gaseous NbCl4(OMe) by PBE0-D3(BJ) → shortest center-to-ligand Nb-Cl distance 2.275 Å, longest Nb–Cl coordination distance at the Nb center 2.330 Å, Nb-O bond length (central atom to ligand) 1.835 Å, intrinsic atomic orbital partial charge on the central niobium 1.38 e, q_Bader(Nb), central atom 2.52 e